DFT results

With DD-r2SCAN, we obtain for a complex of a monovacancy and an O interstitial in diamond-cubic Ge (Fd-3m, cubic) (most stable geometry for each charge state) a lowest principal elastic dipole moment at charge -1 and EF = Ev (positive sign: defect expands the lattice) of -12.7 eV, an intermediate principal value of the elastic dipole tensor (positive = expansive) for charge state -1, Fermi level at the VBM of -5.1 eV and a maximum eigenvalue of the elastic dipole tensor Pij for q = -1 and EF = E_VBM (positive = expansive) of 3.0 eV.
Calculations on the aqueous cleavage of the Si-As bond of Si(OH)3-AsH2 (a cluster model of arsenic-doped silicon) by F⁻ (associative pathway, 3 additional explicit waters, etchant concentration 1 mol/L) with ωB97M-V/C-PCM//B3LYP-D4 (remark: this method missed its lab check) yield a free energy of the pre-reaction complex with respect to the isolated reactants at 25 °C of 4.0 kJ mol⁻¹, a Gibbs energy of activation Δ‡G for TS1 measured from the isolated reactants (formation of the Si-F bond, 25 °C) of 34.7 kJ mol⁻¹, a Gibbs free energy of the first intermediate (adduct) relative to the separated reactants at 25 °C of 18.3 kJ mol⁻¹, a Gibbs energy of the 2nd intermediate with respect to the infinitely separated reactants at 25 °C (bond ruptured, new group attached to the centre) of -20.3 kJ mol⁻¹, a free energy of the third activated complex (H transfer) relative to the sum of the individual reactant free energies at 25 °C of -2.0 kJ mol⁻¹ and a ΔG of the product complex vs. separated reactants (25 °C) of -46.8 kJ mol⁻¹.
With ωB97M-V//PBE0-D3(BJ), we obtain for the gas-phase reaction SiH2I2 + HF → SiH2FI + HI a ΔH_298K for the reaction of -54.8 kJ mol⁻¹, a ΔrG (298 K, 1 bar) of -57 kJ mol⁻¹, a ΔrG (500 K, 1 bar) of -59 kJ mol⁻¹ and a ΔrG (700 K, 1 bar) of -61 kJ mol⁻¹.
With DFT (r2SCAN), we obtain for MoSi2 (C11b) (211) twin boundary with Sb on Si sites (most compressed Si substitutional site, solute coverage 1/0.85 nm⁻²) (remark: not checked against measurements) an E_seg relative to a substitutional site in bulk MoSi2 (negative if bound) of 0.73 eV.
Calculations on a complex of a Li atom occupying a Zn lattice site and a H interstitial in InGaZnO4 (P2/m, monoclinic) (Ga and Zn ordered in rows, charge 0, C1 symmetry, local vibrational mode: the 3rd highest of 3, a bend or wag of H across its bond to O) with RPBE at r2SCAN's lattice yield a harmonic vibrational wavenumber of 1061 cm⁻¹.
With PBEsol + Boltzmann transport with a constant mean free path, we obtain for Rh2Sb (Pnma, orthorhombic) (r2SCAN-optimized geometry with lattice parameters b < a < c) (remark: the same calculation in r2SCAN missed its lab check) an effective carrier density derived from the magnitude of the averaged Hall coefficient at 295 K of 1.40 ×10²² cm⁻³ and a Hall mobility per nm of mean free path at 295 K of 2.04 cm²/Vs.
With optB88-vdW//rev-vdW-DF2, we obtain for β-RuP4 (remark: not checked against measurements) a formation energy from the elements (from solid Ru and black phosphorus) of -0.45 eV atom⁻¹.
With hybrid DFT (HSE06), we obtain for Al substitutional at the S site of freestanding single-layer 2H-MoS2 (remark: such sites, shapes and spins missed their lab check) a total spin magnetisation (q = +1) of 2 μB, a nearest-neighbour Al–S distance in charge state +1 of 2.53 angstrom, an Al Bader charge, charge state +1 of 1.05 e, a total spin magnetisation (q = 0) of 3 μB, a nearest-neighbour Al–Mo distance in charge state 0 of 2.75 angstrom and an Al Bader charge, charge state 0 of 0.82 e.
With PBEsol ΔSCF on r2SCAN+rVV10 geometries, we obtain for a C atom (in C6H18N3Sn; bonded to 3 H and N; one of 6 alike) of reacted Sn(NMe2)4 (split into C6H18N3Sn (on Si) and C2H6N (on Si)) on bare Si(100) slab with p(2×2) dimer buckling (coverage 0.85 × 10¹⁴ cm⁻²) (remark: not checked against measurements; other products may be lower) a C 1s binding energy shift with respect to C bound to 3 H and one N in gas-phase TDMASn of -0.25 eV.
Calculations on an O atom (neighbours Ga at 1.91 Å (which has 3 O), Zn at 2.02 Å (4 O), Zn at 2.03 Å (4 O), Zn at 2.05 Å (4 O); 3.2 Å from the defect) at an O vacancy (charge +1; the missing O was bonded to 2 Ga and 1 Zn; nearest metals Ga at 1.6 Å, Zn at 1.8 Å, Ga at 2.1 Å, Zn at 3.4 Å and Zn at 3.4 Å) in non-crystalline Ga-Zn oxide of metal composition Ga:Zn = 1:5 with HSE06 on r2SCAN geometries (remark: not checked against measurements; a learned potential made the glass; this form is never the stable one in HSE06) yield an isotropic ¹⁷O hyperfine constant a_iso of -40.8 MHz, a ¹⁷O HFC tensor principal value of least magnitude of -28.6 MHz, an intermediate-magnitude principal component of the oxygen-17 hyperfine interaction of -28.9 MHz and a ¹⁷O hyperfine tensor eigenvalue of greatest magnitude of -64.7 MHz.
Calculations on the gas-phase ion-pair formation e⁻ + SnF3(OH) → SnF2(OH)⁺ + F⁻ + e⁻ with B2GP-PLYP-D3(BJ)//ωB97X-D3(BJ) (remark: not checked against measurements) yield a minimum energy thermochemically required for the reaction at 0 K of 10.62 eV.
Calculations on intact adsorbed Hf(NEtMe)4 on OH-terminated α-cristobalite SiO2(101) bearing 4.9 single Si–OH groups per square nanometer (coverage 0.61 × 10¹⁴ cm⁻²) with r2SCAN on r2SCAN+rVV10 geometries (remark: at best metastable, as a reacted form is lower) yield an adsorption-induced vacuum level shift ΔE_vac (relative to the surface without adsorbate) of -0.52 eV.
Calculations on an O atom (bonded to 2 In and 2 Zn; 2.64 Å from the defect) at an O vacancy holding one H (charge +1; as H on metal; the missing O was bonded to 2 In, 1 Ga and 1 Zn; nearest metals In at 2.1 Å, Zn at 2.2 Å, In at 2.2 Å, Ga at 2.5 Å and Zn at 3.0 Å) in amorphous In-Ga-Zn-O (In:Ga:Zn = 2:1:1) with DFT (r2SCAN) (remark: such values missed their lab check; a learned potential made the glass) yield a ¹⁷O C_Q of -1.33 MHz and an electric-field-gradient (EFG) asymmetry η of 0.89.
With ωB97M-V/C-PCM//B3LYP-D4, we obtain for the hydrolytic cleavage of the Ge–H bond in Ge(OH)3-H in liquid water (associative pathway in pure water, 3 extra explicit H2O) (remark: this method missed its lab check) a free energy of the pre-reaction complex with respect to the isolated reactants at 25 °C of 10.7 kJ mol⁻¹, a ΔGIM relative to the sum of the isolated reactants (adduct intermediate, T = 25 °C) of 82.0 kJ mol⁻¹, a Gibbs energy change from the separated reactants to transition state 2 (Ge–H bond scission accompanied by hydrogen transfer) at 25 °C of 143.6 kJ mol⁻¹ and a ΔG of the product complex vs. separated reactants (25 °C) of -0.4 kJ mol⁻¹.
With optB88-vdW//rev-vdW-DF2, we obtain for H atom adsorbed on Ir(111) at a F precoverage of 7.8 nm⁻² (1.03 nm² surface supercell) (remark: the same calculation in rev-vdW-DF2 missed its lab check on clean surfaces) an E_form (ref. H2(g)) of -0.43 eV and a ΔΔE_ads vs. clean surface (positive = weaker binding) of 0.04 eV.
Calculations on gaseous ZrBr4 (name: zirconium tetrabromide) with ωB97X-D3(BJ) yield a Hirshfeld charge of the zirconium atom of 0.50 e and a Hirshfeld charge on each Br atom of -0.12 e.
Calculations on the reaction O-H* + MoOF4 → O-MoOF3* + HF on amorphous HfO2 with 6.7 OH per nm² (1.19 nm² cell, gas at 10 Pa) with transition-state theory on rev-vdW-DF2//r2SCAN+rVV10 (remark: this method missed its lab check on sticking probabilities; includes a rearrangement of the surface; one patch of a glass that a learned potential made; the adsorbed molecule has a nearly broken bond; the products lie above the transition state; the saddle covers only part of the step) yield an Arrhenius activation energy of the surface reaction starting from the adsorbed state at 250 °C of 0.77 eV and a log k (base 10, k in s⁻¹) for the surface reaction from the adsorbed state at 250 °C of 5.4.
Calculations on W(CH3C(CH2)(CH3)N)((CH3)3CN)(N(CH3)2)2 adsorbed on W(110) with rev-vdW-DF2 yield a net Bader charge of the adsorbate of -1.64 e, an adsorption-induced work function change at a coverage of one adsorbate per 1.78 nm² of -1.28 eV and a highest adsorbate normal-mode frequency (harmonic approximation) of 3067 cm⁻¹.
Calculations on the reaction Mo((CH3)3CN)2(N(CH3)2)2(NH3)* → Mo((CH3)3CN)2(HN(CH3)2)(N(CH3)2)(NH2)* on Mo/N-terminated β-Mo2N(001) with rev-vdW-DF2 (remark: this method missed its lab check; the program warned about an electronic state; only an estimate, as no saddle converged; further bonds break past the saddle) yield an activation energy (Ea) relative to the adsorbed reactant state of 1.14 eV.
Calculations on an isolated pair of neutral H and Xe atoms (lowest electronic state found, head-on collision, by centre-of-mass energy) with scalar-relativistic PBE0 (remark: not checked against measurements) yield a minimum interatomic separation R_min in a collision at 1000 eV of 0.2115 angstrom and a minimum interatomic separation R_min in a collision at 3000 eV of 0.1126 angstrom.
Calculations on e + ZrF(OH) → F + Zr(OH)+ + 2e (dissociative ionization, gas phase) with ωB97M-V//ωB97X-D3(BJ) (remark: not checked against measurements; a ground state's spin is unsure) yield a minimum energy thermochemically required for the reaction at 0 K of 12.78 eV.
Calculations on gaseous CrO(OH) (name: hydroxooxochromium) with ωB97X-D3(BJ) yield a shortest centre–ligand Cr–O bond distance of 1.578 angstrom, a maximum Cr–O distance (central atom to ligand) of 1.773 angstrom and an angle subtended at Cr by two O atoms of 142 °.
With optB88-vdW//rev-vdW-DF2, we obtain for the reaction RuO(EtCp)* → RuO* + (EtCp)* on Ru(10-15) (remark: this method puts whole depositions too far uphill) a ΔE_rxn (species adsorbed separately) of -0.49 eV.
Calculations on (O_Te–V_Te) pair, both in one Te plane, in free-standing trigonal-prismatic (2H) monolayer MoTe2 with hybrid DFT (HSE06) (remark: the spin is unsure; may be a broken-symmetry spin state; such sites, shapes and spins missed their lab check) yield a total spin magnetisation (q = -2) of 0.0 μB.
Calculations on the gas-phase dissociation Ni(CO)3(PH3) → Ni(CO)3 + PH3 with ωB97M-V//ωB97X-D3(BJ) (remark: not checked against measurements) yield a dissociation energy at 0 K of 0.86 eV.
With r2SCAN+rVV10, we obtain for Ir3 supported on (2×1)-reconstructed Si0.5Ge0.5(100) with a single H bonded to each atom of every surface dimer (lowest-energy motif found, surface reactions not excluded) (remark: this method missed its lab check; may include a change of the surface itself; it reacts with the surface, and a lower structure may well be missing) an energy gain per atom on clustering of isolated adatoms (positive if clustering is favorable) of 1.04 eV, a formation energy per atom relative to the bulk metal of 0.96 eV and an average binding energy per atom of the supported cluster, free-atom reference (positive = bound) of 6.62 eV.
With r2SCAN-D4/SMD//B3LYP-D4 with 12 explicit outer waters, we obtain for the solution-phase equilibrium C2H2N3⁻ + [Co(H2O)6]²⁺ ⇌ [Co(C2H2N3)(H2O)5]⁺ + H2O (solvent: water) (ligand, in any protonation state: 1,2,3-triazole) (remark: the same calculation in ωB97M-V/SMD missed its lab check; the method's mean absolute error on like measurements is 1.9 log units) a log10 of the association constant at 25 °C of 6.6.
Calculations on the isolated neutral K–Xe diatomic system (zero of energy at infinitely separated atoms, lowest electronic state obtained) with scalar-relativistic MP2 (remark: not checked against measurements) yield an interaction energy at a separation of 0.9 Å of 280.3 eV, an interaction energy at a separation of 1 Å of 196.7 eV, an interaction energy at a separation of 1.1 Å of 139.2 eV, an interaction energy at a separation of 1.2 Å of 98.63 eV, an interaction energy at a separation of 1.3 Å of 70.80 eV and an interaction energy at a separation of 1.4 Å of 52.19 eV.
With rev-vdW-DF2, we obtain for an ordered monolayer of the phosphonic acid C11H25O4P (R-PO(OH)2 → RPO3H* + ½ H2, R = 11-hydroxyundecyl) on bare (110)-oriented molybdenum surface (surface density 3.58 molecules per nm², 1 in each cell) a N_gauche in the tails of 0 per cell, an average number of bonds to the surface of 3 per molecule and a mean bond length between adsorbate O and surface Mo of 2.29 angstrom.
With rev-vdW-DF2, we obtain for the Pt_n cluster (n = 2) on a clean wurtzite ZnO(10-10) slab (without surface reaction) (remark: the same calculation in r2SCAN+rVV10 missed its lab check) an energy of the heaped or upright form less the flat-lying form of 0.86 eV.
With rev-vdW-DF2, we obtain for an adlayer of atomic C on Al/Ru-terminated RuAl(110) (1.01 nm² cell) (remark: lies above a mixture of thinner and denser layers in rev-vdW-DF2) a work function Φ at 9.9 nm⁻² of 5.51 eV and a mean Bader partial charge summed over each adsorbate, at 9.9 adsorbates per square nanometer of -1.04 e.
With PBE0-D3(BJ), we obtain for the gas-phase reaction GeH2(PH3) → GeH2 + PH3 (remark: not checked against measurements) a DH_298 (bond dissociation enthalpy) of 100.0 kJ mol⁻¹ and a reaction entropy change at 298 K, 1 bar of 132 J/(mol K).